Simulation summary

According to HSE06, TaNb2V2 (Cm, no. 8) has a heat of formation of 0.1 eV per atom.

According to r2SCAN, SrBi2S6 (P-31m, no. 162) has a heat of formation of -0.4 eV per atom.